| formula | symmetry | method | net moment [μB per atom] |
|---|---|---|---|
| NiCu3Be4 | Im-3m | r2SCAN | 0.00 |
| Sc3P | Pnma | PBE | 0.00 |
| La2SnS | P63/mmc | r2SCAN+rVV10 | 0.00 |
| C11b NbSi2 | - | r2SCAN | 0.00 |